r²SCAN on HSE06 geometries run on wurtzite aluminium nitride (space group P63mc, No. 186), Hf_Al center, charge 0, spin 1/2, about Cs symmetry, nucleus: Al with 4 N at 1.90 to 1.92 Å, 2.98 Å from the atom with the most spin, mean of 2 alike finished: ²⁷Al quadrupolar coupling constant = -1.77 MHz, Voronoi spin population of the atom = 0.119 electrons